Al3Ga2NPAs3 in Cm by mBEEF -> Ga5NPAs3–Al5NPAs3 mixing energy (Cm endmembers as reference) 41.64 meV per atom